Computed values

compound & case & method & remark & Mg 2p3/2 core-level shift with respect to the substrate line [eV] & Mg 2p3/2 core-level shift excluding final-state screening, relative to the same line of the substrate [eV] & Mg 2p3/2 final-state shift vs. the substrate line [eV] \\
\hline
clean MgO(100) slab & surface Mg atom (bonded to 5 O, and to O of the adsorbate; 0.1 Å above the adsorbate-free surface's top heavy atom; one of 2 alike) beside intact adsorbed acetylacetone (enol), adsorption density 0.71 nm⁻² & r²SCAN ΔSCF on r²SCAN+rVV10 geometries & at best metastable, as a reacted form is lower & 0.57 & 0.38 & 0.19 \\